DFT (PBEsol) run on NiCu [Pnma], (100) surface, 3.5 Å film finished: average DOS within approximately ±0.2 eV of the Fermi level = 1.216 states/eV per atom, spin polarization around the Fermi energy = -62.47 %, maximum atom-resolved spin moment = 0.645 μ_B
DFT (PBEsol) run on cubic Cs₂TlMnCl₆(110) surface [#225], film thickness 14.9 Å finished: average DOS within approximately ±0.2 eV of the Fermi level = 0.193 states/eV per atom, spin polarization around the Fermi energy = 100 %, maximum atom-resolved spin moment = 3.962 μ_B
r2SCAN meta-GGA run on tetragonal Y₃Pd₂Al(110) surface [#123], film thickness 7.3 Å finished: specific surface energy = 1.15 J/m²
rMS-RPBEl run on trigonal Pt₂In₃ [#164], Ge_Pt, on 1 of 12 sublattice sites (remark: doubtful: it includes the strain energy of another functional's geometry) finished: substitution energy = 2.51 eV
r2SCAN+rVV10 run on Sr2IrCoSi2 [P-4m2] finished: average DOS within approximately ±0.4 eV of the Fermi level = 0.491 states/eV per atom
r2SCAN meta-GGA run on FeCo6Ni2 [Immm], (001) surface, 10.5 Å film finished: average DOS within approximately ±0.2 eV of the Fermi level = 0.868 states/eV per atom, spin polarization around the Fermi energy = -69.88 %, maximum atom-resolved spin moment = 2.922 μ_B
r2SCAN meta-GGA run on tetragonal MgCdRh₈Zn₄Ge₂ [#139] finished: E_f = -0.51 eV/atom
HSE06 hybrid DFT run on Cu2MnSiS4 [I-42m], In substituting for Si, 1 in 5 finished: computed largest energy gap near the Fermi level = 2.166 eV, computed energy separation between the highest filled and lowest empty states = 0.000 eV, M_tot per cell = 24 μ_B, maximum atom-resolved spin moment = 4.472 μ_B